DFT results

r2SCAN+SOC run on Au3In4 (C2/m), neutral Au vacancy (next to 1 Au and 7 In), 28-atom cell, Au-rich (remark: doubtful: it includes the strain energy of another functional's geometry) finished: defect formation energy = 1.33 eV
r²SCAN run on InPtTh (P6̄2m, hexagonal), neutral Pt antisite on the Th site (Pt_Th), 27-atom cell, from the pure elements finished: defect formation energy = 2.31 eV
LDA run on AsP₂Rb₂ (Fmmm, orthorhombic), neutral missing As atom (v_As), 30-atom cell, from the pure elements (remark: doubtful: it includes the strain energy of another functional's geometry) finished: defect formation energy = 1.70 eV
MACE-MPA-0 (machine-learned potential) run on As₂Ge₂Sr, neutral missing Sr atom (v_Sr) in a sheet, 35-atom cell, from the pure elements finished: defect formation energy = 1.74 eV
HSE run on Mg₃PtSi₂Y₃ (P6̄2m, hexagonal), neutral Pt antisite on the Mg site (Pt_Mg), 27-atom cell, from the pure elements (remark: doubtful: it includes the strain energy of another functional's geometry) finished: defect formation energy = -0.77 eV
r2SCAN+SOC run on GeN₂Sc₃ (P6₃/mmc, hexagonal), neutral missing Sc atom (v_Sc) (3-fold site), 36-atom cell, from the pure elements (remark: doubtful: it includes the strain energy of another functional's geometry) finished: defect formation energy = 3.96 eV
PET-MAD-S 1.6 (machine-learned potential) run on c-N₄Zr₃ (I4̄3d, cubic), neutral F interstitial (Fᵢ), 28-atom cell, Zr-rich finished: defect formation energy = 0.13 eV
r²SCAN run on Al₆Co₅Pt (Cmmm, orthorhombic), neutral Al antisite on the Co site (Al_Co) (site 3 of 3), 36-atom cell, from the pure elements (remark: doubtful) finished: defect formation energy = 0.95 eV
MACE-MPA-0 (machine-learned potential) run on Co₂Ga₄Zr₃ (P6̄, hexagonal), neutral Ga antisite on the Co site (Ga_Co) (next to 3 Ga and 6 Zr), 27-atom cell, from the pure elements finished: defect formation energy = 0.11 eV
r²SCAN run on AlGaIn₄N₆ (R3, rhombohedral), neutral Cu interstitial (Cuᵢ), 24-atom cell, from the pure elements finished: defect formation energy = 3.72 eV
GGA-PBEsol run on Cu2MnGeSe4 (I-42m), neutral O interstitial, 32-atom cell, from the pure elements finished: defect formation energy = -0.22 eV
PET-MAD-S 1.6 (machine-learned potential) run on HfPdSi (Pnma, orthorhombic), neutral Hf antisite on the Pd site (Hf_Pd), 24-atom cell, from the pure elements finished: defect formation energy = 1.70 eV
GGA-PBEsol run on Ca₂N₂Rh (I4/mmm, tetragonal), neutral Ca antisite on the Rh site (Ca_Rh), 25-atom cell, from the pure elements finished: defect formation energy = 0.26 eV
HSE run on Al₅As₃Se₃ (Pm, monoclinic), neutral H interstitial (Hᵢ), 33-atom cell, from the pure elements (remark: doubtful: it includes the strain energy of another functional's geometry) finished: defect formation energy = 1.58 eV
BEEF-vdW run on ordered Hf₀.₂₅Zr₀.₇₅Bi (Pmmn, orthorhombic), neutral missing Zr atom (v_Zr) (next to 6 Bi, 1 Hf and 3 Zr), 32-atom cell, from the pure elements (remark: doubtful: it includes the strain energy of another functional's geometry) finished: defect formation energy = 2.03 eV
r²SCAN run on Cu₂GeMgSe₄ (I4̄2m, tetragonal), neutral missing Cu atom (v_Cu), 32-atom cell, from the pure elements finished: defect formation energy = 0.51 eV
r²SCAN run on Al₄Ir₃Ru₃Ti₂ (Imm2, orthorhombic), neutral Al antisite on the Ru site (Al_Ru) (site 2 of 3), 24-atom cell, from the pure elements finished: defect formation energy = 1.57 eV
GGA-PBEsol run on Br₄PdTl₂ (P4/mmm, tetragonal), neutral missing Br atom (v_Br), 28-atom cell, from the pure elements finished: defect formation energy = 2.14 eV
MACE-MPA-0 (machine-learned potential) run on ordered Sn₀.₆Si₀.₄ (Imma, orthorhombic), neutral missing Si atom (v_Si) (site 1 of 2), 30-atom cell, Sn-rich (remark: doubtful: a label or description may not fit the structure that was computed) finished: defect formation energy = 0.42 eV
GGA-PBEsol run on C₆Hf₃NbTa₂ (P1̄, triclinic), neutral C self-interstitial (Cᵢ), 24-atom cell, from the pure elements finished: defect formation energy = 4.64 eV
rVV10 run on WTiMo2Se8 (Pmm2), neutral Mo interstitial, 24-atom cell, from the pure elements finished: defect formation energy = 2.77 eV
HSE run on AuMnO₃ (P2₁/m, monoclinic), neutral Au self-interstitial (Auᵢ), 30-atom cell, from the pure elements (remark: not the ground state; doubtful: it includes the strain energy of another functional's geometry) finished: defect formation energy = 3.92 eV
r²SCAN run on Fe₃Ir₁₃ (Amm2, orthorhombic), neutral missing Ir atom (v_Ir) (site 2 of 7), 32-atom cell, Ir-rich finished: defect formation energy = 2.08 eV
LDA run on BaGaSb₃Sn (P2₁/m, monoclinic), neutral missing Sb atom (v_Sb) (next to 2 Ba, 3 Ga and 1 Sn), 24-atom cell, from the pure elements (remark: doubtful: it includes the strain energy of another functional's geometry) finished: defect formation energy = 1.67 eV
rMS-RPBEl run on NaBa3Ru2O9 (P-3m1), neutral Na interstitial, 30-atom cell, from the pure elements (remark: doubtful: it includes the strain energy of another functional's geometry) finished: defect formation energy = 1.31 eV
HSE run on Ge₇Ir₅ (I4mm, tetragonal), neutral missing Ge atom (v_Ge) (site 1 of 3), 36-atom cell, Ge-rich (remark: doubtful: it includes the strain energy of another functional's geometry) finished: defect formation energy = 2.50 eV
BEEF-vdW run on Ir2RhPt (P4/mmm), neutral Pt-on-Ir antisite, 32-atom cell, from the pure elements (remark: doubtful: it includes the strain energy of another functional's geometry) finished: defect formation energy = -0.03 eV
SevenNet-l3i5 (machine-learned potential) run on CNbV (P3m1, trigonal), neutral Nb antisite on the vanadium site (Nb_V) (site 2 of 3), 36-atom cell, from the pure elements finished: defect formation energy = 0.37 eV
r2SCAN+SOC run on N₅Nb₇Ta (Amm2, orthorhombic), neutral missing Nb atom (v_Nb) (site 2 of 4), 26-atom cell, from the pure elements (remark: doubtful: it includes the strain energy of another functional's geometry) finished: defect formation energy = 1.95 eV
r2SCAN+SOC run on Al₃Rh₂Ru (P4/mmm, tetragonal), neutral Ru antisite on the Al site (Ru_Al) (14-fold site), 24-atom cell, from the pure elements finished: defect formation energy = 3.24 eV
MACE-MPA-0 (machine-learned potential) run on PtS₆SnTi (Cm, monoclinic), neutral Ti self-interstitial (Tiᵢ), 27-atom cell, from the pure elements (remark: doubtful: it includes the strain energy of another functional's geometry) finished: defect formation energy = -2.09 eV
PET-OMat-S (machine-learned potential) run on AgGaGeSe4 (I-4), neutral Ga vacancy, 56-atom cell, from the pure elements finished: defect formation energy = 3.00 eV